formula  symmetry  system  theory  result
monoclinic PtSeS  #10  -  rev-vdW-DF2  formation energy -0.4 eV atom⁻¹
Y6RhZn  C2/m  Ga substituting for Zn, 1 in 4  DFT (PBEsol)  electronic density of states near the Fermi level (within about 0.4 eV) 1.242 states/eV per atom